Calculations on ZnCu$_2$GeTe$_4$ [Fmm2, #42] with SevenNet-l3i5 (machine-learned potential) yield a volume of 28.0 Å³/atom. With optB86b-vdW, we obtain for RhHf$_2$ [I4/mmm, #139] a DOS near E$_F$ (about ±0.2 eV) of 0.731 states/eV per atom and an average Fermi velocity of 3.664 10⁵ m/s. Calculations on selenium dioxide (SeO$_2$) [Pmc2$_1$, #26] (+1% equibiaxial strain in (010)) with GAM yield an onset of the high-absorption region (α ≥ 10/μm) of 4.207 eV, an optical reflectivity at a wavelength of 589 nm of 13.38 %, an index of refraction at 589 nm of 2.154, an extinction coefficient k at 589 nm of 0.000, an index of refraction at 193 nm of 1.814 and an extinction coefficient k at 193 nm of 1.273. When unstrained SeO2 (P42/mbc) is measured, the refractive index is 1.76 (at 589 nm). Calculations on AgRaSF [P4/nmm, #129] (uniaxially strained by +3% along [001], zero transverse strain) with DFT (r2SCAN) yield a hole eff. mass (directional harmonic avg.) of 0.833 mₑ, an energy relative to the unstrained structure of 3.748 meV atom⁻¹ and a σ (uniaxial, tension positive) of 1.999 GPa. Calculations on NiLaO$_6$Cl [P312, #149] with HISS (remark: not the ground state) yield a G$_{Hill}$ of 63.29 GPa, a Hill-averaged Young's modulus of 167.7 GPa, an elastic constant C$_{11}$ of 272.3 GPa, an elastic constant C$_{12}$ of 139.3 GPa, an elastic constant C$_{13}$ of 98.89 GPa and an elastic constant C$_{33}$ of 230.7 GPa. Calculations on Al$_3$NiPt$_2$Hf$_3$ [P-62m, #189] (+0.8% [0001] uniaxial strain) with HSEsol yield a DOS near E$_F$ (about ±0.2 eV) of 0.202 states/eV per atom. With DFT (r2SCAN), we obtain for Ru3Ni [P4/mmm] (remark: without LO-TO splitting) a highest Γ-point phonon frequency of 241 cm-1. Calculations on Mg$_6$Cd$_2$S$_5$Te$_3$ [P3m1, #156] (-1% equibiaxial strain in (0001)) with DFT (PBEsol) yield a volume of 26.4 Å³/atom. Calculations on Pb5S2I6 [C2/m] with TASK yield a calculated direct gap E$_g$,dir of 2.842 eV. As measured, Pb5S2I6 (C2/m) has an optical gap of 2.0 eV (single crystal, 298 K, approximate value, reflectance). Calculations on RhRb$_3$O$_4$ [I4/mmm, #139] with PBEsol+DMFT yield a largest screened d-shell local moment in the paramagnetic phase of 0.508 Bohr magnetons and a maximum equal-time d-shell moment of 1.452 Bohr magnetons. With DFT (r2SCAN), we obtain for ZrHf$_5$C$_2$ [C2, #5] a DOS near E$_F$ (about ±0.2 eV) of 0.635 states/eV per atom. With vdW-DF2, we obtain for Cu$_3$Ni$_2$Zr [P6/mmm, #191] a calculated VBM–CBM gap of 0.00 eV. Calculations on PdNiZr$_4$Ge$_2$Si$_2$ [Cm, #8] with BEEF-vdW (remark: doubtful: it includes the strain energy of another functional's geometry) yield an E$_{form}$ of -0.84 eV atom⁻¹. Calculations on L12 Rh$_3$V (-0.8% equibiaxial strain in (001)) with vdW-DF-C09 yield an average Fermi velocity of 4.929 10⁵ m/s, an energy relative to the unstrained structure of 2.600 meV atom⁻¹ and a mean biaxial stress (tension positive) of -3.939 GPa. Calculations on Mo$_2$PbAg$_2$O$_8$ [R-3m, #166] with DFT (PBEsol) yield an E$_{form}$ of -1.44 eV atom⁻¹. With DFT (LDA), we obtain for Pb$_4$As$_2$O [I4mm, #107] an E$_{form}$ of -0.26 eV atom⁻¹.